When anatase TiO2 (101) (bulk I41/amd, free-standing slab, 6 cation layers) (1 Ce_Ti in a bare 2×1 cell of 39 Å², dopants in the first subsurface cation layer) is calculated with PBEsol on r2SCAN+rVV10 geometries (remark: not checked against measurements), the solution energy (taking up fluorite CeO2 and giving off rutile TiO2) is 1.824 eV per Ce and the vacuum-level step change ΔΔE_vac (doped minus undoped, dopant side minus opposite side) is 0.00 eV.